First-principles data

We ran DFT (PBEsol) on RuCoCuAl in P4mm (+3% shear strain between [001] and [110]) and found that its mean distance to the nearest neighbour is 2.440 Å, its shortest distance from Cu to its first shell of neighbours is 2.409 Å and its longest distance from Cu to its first shell of neighbours is 3.005 Å. When SrSbVO5 in P-1 (-2% biaxial strain in the (100) plane) is calculated with HSE06 hybrid DFT, the calculated smallest direct gap is 3.651 eV, the energy relative to the unstrained cell is 3.059 meV/atom and the mean in-plane stress, positive in tension is -1.354 GPa.